Simulation summary

PET-OMat-S (machine-learned potential) gives Ag2SbGaTe4 (C2, no. 5) (remark: without LO-TO splitting) a top zone-centre optical mode of 174 cm-1.

MACE-MPA-0 (machine-learned potential) predicts that CoNiAl4O8 (F-43m, no. 216) (remark: not the ground state; without LO-TO splitting) has a top zone-centre optical mode of 697 cm-1.

PET-MAD-S 1.6 (machine-learned potential) predicts that AuTePSe (R3m, no. 160) (remark: without LO-TO splitting) has a top zone-centre optical mode of 311 cm-1.

PBEsol gives Pd2InSn (P4/mmm, no. 123) (remark: without LO-TO splitting) a top zone-centre optical mode of 179 cm-1.